First-principles data

Within optB88-vdW//rev-vdW-DF2, CH3CH2CHC* dissociation to CH3CHCHC* + H* on the RuAl(110) surface exposing both Al and Ru (remark: not checked against measurements) is found to have a reaction energy with each species adsorbed separately of -0.18 eV.
Within rev-vdW-DF2, an ordered monolayer of the alkene C14H12 (Ge-H* + R-CH=CH2 → Ge-CH2CH2R*, R = biphenyl-4-yl) on H/Ge(100)-(2×1) (1 H on each dimer atom) (surface density 3.13 molecules per nm², 2 in each cell) (remark: this kind of calculation missed its lab check; such tilts were far too large) is found to have a mean θ_tilt (tail axis to surface normal) of 47.5 degrees.
the aqueous cleavage of the Si-O bond of Si(OSiH3)3-OH (a cluster model of SiO2) by water (helped by H2PO4⁻) (3 further explicit waters, etchant at 1 mol/L, associative path) was studied in ωB97M-V/SMD//B3LYP-D4 (remark: this method missed its lab check), where its electronic part (gas phase) of the Gibbs activation barrier at 25 °C equals -97.3 kJ/mol, its continuum solvation contribution to ΔG‡ at 25 °C equals 85.2 kJ/mol, its vibrational zero-point term in the activation Gibbs energy at T = 25 °C equals 3.7 kJ/mol, its thermal enthalpy term ΔH‡_therm of the Gibbs energy of activation at 25 °C equals -5.2 kJ/mol and its entropic contribution (−TΔS‡) to the Gibbs free energy of activation at 25 °C equals 69.7 kJ/mol.
Within optB86b-vdW on r²SCAN geometries, dissolved Ca in Cu [Fm-3m] (remark: the same calculation in r2SCAN missed its lab check on differences between solutes) is found to have an equilibrium Ea for diffusion via vacancies, from the ground-state site of 1.31 eV.
An O atom (bonded to 3 In; to 2 In and 1 Ga without the defect; 2.89 Å from the defect) at interstitial H (charge -1; as a hydroxyl; nearest metals In at 2.5 Å, In at 2.5 Å, Zn at 2.9 Å, In at 2.9 Å and Zn at 3.0 Å) in amorphous mixed oxide of indium, gallium and zinc in the atomic proportions 2:1:3 was studied in LAK on r²SCAN geometries (remark: such values missed their lab check; a learned potential made the glass; metals trap two of the electrons, and in HSE06 such forms are almost never as stable as charge +1; includes a lasting rearrangement of the glass), where its ¹⁷O quadrupolar coupling constant C_Q equals 5.10 MHz.
polar orthorhombic HfO2 (space group Pca2_1) with 9.38% of the cations replaced by Sc and 9.38% by V (cell and ions relaxed to zero stress, single Hf26Sc3V3O64 SQS cell, single-domain state, 1 along the long axis, 3 along P measured from the fluorite phase) was studied in r2SCAN meta-GGA (remark: not checked against measurements), where its elastic tensor component C11 equals 291 GPa, its elastic tensor component C22 equals 360 GPa, its elastic tensor component C33 equals 364 GPa, its elastic tensor component C23 equals 121 GPa, its elastic tensor component C13 equals 73 GPa and its elastic tensor component C12 equals 108 GPa.
Within HSE06 hybrid DFT, the N–Sc complex (N_i–Sc_Ga) in α-GaN (net magnetization 2 μB (q = +1), 1 μB (q = 0)) (remark: such energies were too low in their lab check) is found to have a vertical transition energy for radiative electron capture, initial charge state +1 of 0.57 eV, an E_abs for electron photoemission to the conduction band from q = 0 (vertical) of 2.81 eV, a vertical emission energy for radiative capture of a hole by the defect in charge state 0 of 0.41 eV and a vertical photoionisation energy for hole release from charge state +1 of 2.65 eV.
An O atom (in C5H7CuO2; bonded to C and Cu; one of 2 alike) of the adsorbed product of the step Cu(acac)2 → Cu(acac)* + acac* on bare Ir(111) slab (adsorption density 0.98 nm⁻²) was studied in RPBE ΔSCF on r²SCAN+rVV10 geometries (remark: not checked against measurements; the product may have lower forms), where its EB(O 1s) + Φ(adsorbate-free surface) − EB(O 1s of O bonded to 2 H in gas-phase H2O) equals -3.59 eV.
Ag_i migration in TiSi2 [Cmcm] (a < c < b) was studied in r2SCAN meta-GGA, where its Bader charge on Ag in the most stable configuration equals -1.70 e, its Ag magnetic moment in the lowest-energy configuration equals 0 μ_B, its ΔV_rel (ground state) equals 28.5 Å3, its shortest Ag-Si distance in the lowest-energy state equals 2.26 Å and its shortest Ag-Ti distance in the lowest-energy state equals 2.80 Å.
Within r2SCAN meta-GGA, an O atom (bonded to 2 Ga and 1 Zn; 2.53 Å from the defect) at an O vacancy (charge 0; the missing O was bonded to 1 Ga and 3 Zn; nearest metals Zn at 1.5 Å, Zn at 1.6 Å, Zn at 1.9 Å, Ga at 1.9 Å and Zn at 3.7 Å) in amorphous Ga-Zn-O with Ga:Zn = 1:1 (remark: such values missed their lab check; a learned potential made the glass) is found to have a ¹⁷O quadrupolar coupling constant C_Q of -5.16 MHz and a ηQ of 0.73.
Within r2SCAN meta-GGA, the vacancy–In complex (V_O–In_Zn) in wurtzite ZnO (net magnetization 0 μB (q = +3), 1 μB (q = +2), metastable geometry for q = +3) (remark: one charge is never the lowest (negative U); the pair isn't bound at some charges; one charge would lose its carrier to a band; this method missed its lab check) is found to have a (3+/2+) CTL above the VBM of -0.44 eV and a (3+/2+) CTL below the CBM of 1.69 eV.
the reaction Mo(CH2CHCH2)Cp(CO)2* → Mo(CH2CHCH)Cp(CO)2* + H* on Mo(110) precovered with 9.1 CO per nm² (in-plane cell area 1.75 nm²) was studied in rev-vdW-DF2 (remark: this method missed its lab check on clean surfaces' barriers), where its activation energy from the adsorbed reactant equals 0.50 eV and its difference in gas-referenced transition-state energy between the covered and clean surfaces (covered − clean) equals 1.89 eV.
V_O at the 180° (010) domain wall in orthorhombic Pca2_1 HfO2 (with the tetragonal pattern kept and the polar layers in register, at -2% biaxial strain across the polar axis, charge 0, defect at (0.25, 0.75, 0.25) of the non-polar parent's cell, 3-fold O site, one defect per 52 Å² of wall) was studied in r²SCAN on r²SCAN+rVV10 geometries (remark: not checked against measurements), where its domain-wall binding energy of the defect (positive = bound) equals 0.066 eV and its magnitude of ΔE between the domains on either side of the wall equals 0.000 eV.
Within RPBE//r²SCAN+rVV10, the removal of one surface atom as AuCl3(g) on initially bare Au(111), after adsorbing 4.6 Cl per nm² (0.87 nm² cell) (remark: not checked against measurements; an upper bound) is found to have a removal energy at the easiest site found, with any ligands taken from the surface of 1.76 eV.
The N–Ca complex (N_O–Ca_Ga) in beta-Ga2O3 (charge +3, spin 1/2, on the O site with 3 Ga at a mean 1.91 Å and the Ga site with 6 O at a mean 2.00 Å, about C1 symmetry, nucleus: Ga with 4 O at 1.77 to 2.02 Å, 2.6 Å from the atom with the most spin) was studied in PBEsol on HSE06 geometries (remark: the isotropic part lacks core polarization), where its A_iso(⁶⁹Ga) equals 87.2 MHz and its anisotropic part (A∥ − a_iso)/2 of the ⁶⁹Ga hyperfine interaction equals 7.17 MHz.
the reaction CH3C(O)CHC(CH2)O* + O* → CH2C(O)CHC(CH2)O* + OH* on Rh(100) was studied in rev-vdW-DF2 (remark: not checked against measurements), where its reaction energy with each species adsorbed separately equals -0.47 eV.
The band of the Si-O stretch of O bonded to Hf and Si (mixed with the Hf-O stretch of O bonded to Hf and Si; one mode per cell) at the reacting site after the step O-HfCl3* + H2S → O-HfCl2(SH)* + HCl (earlier: HfCl4 binds at O-H and loses Cl as HCl) on Q³ α-cristobalite SiO2(101) surface (4.9 SiOH nm⁻²) (in-plane cell area of 1.6 nm²) was studied in DFT (PBEsol) (remark: the product may have lower forms), where its average length of the stretching bonds equals 1.626 Å.
Within RPBE//r²SCAN+rVV10, the removal of one surface atom as InCl(g) on clean In0.5Ga0.5As(110) surface after uptake of 2.7 Cl atoms/nm² (surface area of 1.46 nm² per cell) (remark: not checked against measurements; a rebuilt layer, which a real surface needn't reach; an upper bound; the alloy is an ordered stand-in) is found to have a removal energy at the easiest site found, with any ligands taken from the surface of 1.28 eV.
An O atom (neighbours In at 2.10 Å (which has 5 O), In at 2.11 Å (6 O), In at 2.14 Å (5 O), In at 2.34 Å (6 O); 2.11 Å from the defect) at an O vacancy (charge +2; the missing O was bonded to 4 In; nearest metals In at 2.1 Å, In at 2.4 Å, In at 2.6 Å, In at 3.1 Å and In at 3.1 Å) in amorphous In-Zn oxide (In:Zn = 5:1) (1 eV broadening, energy scale calibrated to ZnO's measured peak) was studied in LAK with a full core hole on r²SCAN geometries (remark: such values missed their lab check; a learned potential made the glass), where its O K-edge absorption threshold (taken at a cross-section of 0.25 Mb) equals 531.72 eV, its O K-edge XAS intensity-weighted average energy (IWAE, 528–548 eV) equals 538.45 eV, its energy of the 1st of 3 peaks in the oxygen K-edge X-ray absorption spectrum equals 533.5 eV, its hν at the 2nd of 3 O K-edge absorption maxima equals 539.5 eV and its O K-edge absorption peak energy (3rd of 3 peaks) equals 542.9 eV.
Within r2SCAN meta-GGA, a Zn atom (with a share of the trapped electrons; neighbours O at 1.98 and 1.98 Å; H at 1.94 Å; nearest metal Ga at 2.49 Å; 1.23 Å from the defect) at an O vacancy holding one H (charge -1; as H on metal; the missing O was bonded to 1 Ga and 2 Zn; nearest metals Zn at 1.2 Å, Zn at 1.8 Å, Ga at 1.9 Å, Zn at 3.3 Å and Ga at 3.8 Å) in low-density amorphous structure of InGaZnO4 at 5.53 grams per cubic centimetre (remark: such values missed their lab check; a learned potential made the glass; it may ionize in a larger cell; metals trap two of the electrons, and in HSE06 such forms are almost never as stable as charge +1) is found to have a ⁶⁷Zn NMR quadrupolar coupling parameter C_Q of 18.4 MHz and a ηQ of 0.13.
The band of the bend of SiH bonded to Ge and two Si (2 modes per cell) at the reacting site after the step Ge2H6(g) → Ge2H5* + H* (at the two atoms of one dimer (bare Si and bare Ge)) on adsorbate-free Si(001)-(2x1) (in-plane cell area of 2.4 nm²) was studied in r²SCAN+rVV10 (remark: not checked against measurements; the product may have lower forms), where its IR band intensity per simulation cell (electric field along the surface normal) equals 0.1 km/mol.
Within r2SCAN meta-GGA, a Ga atom (bonded to 4 O; 2.06 Å from the defect) at an O vacancy (charge +2; the missing O was bonded to 1 In and 2 Ga; nearest metals Ga at 2.1 Å, In at 2.3 Å, Ga at 3.1 Å, Ga at 3.5 Å and In at 3.6 Å) in amorphous In-Ga-O with In:Ga = 1:5 (remark: not checked against measurements; a learned potential made the glass; without the cell's charged background, about 0.2 eV higher per unit of positive charge; with the core hole its sign may differ) is found to have a ΔEB(Ga 1s, initial state) with respect to the pristine-film Ga average of 0.46 eV and a defect-induced initial-state shift in the Ga 1s binding energy of the same atom of 0.58 eV.
Within r2SCAN meta-GGA, diffusion of the interstitial C along the (112)[1-10] symmetric tilt grain boundary in θ-CuAl2 (remark: not checked against measurements; some host atoms leave their sites in the lowest form) is found to have a defect segregation energy with respect to bulk CuAl2 (negative = bound) of -0.29 eV.
Within PBEsol ΔSCF on r²SCAN geometries, the O–Be complex (O_P–Be_In) in ZB InP (charge 0, atom: Be with 3 P at 2.14 Å, part of the defect) (remark: such values missed their lab check, which had only other elements; one k-point can split like atoms by about 0.3 eV) is found to have a Be 1s BE shift referenced to the beryllium-on-indium defect with charge -1 of 0.51 eV.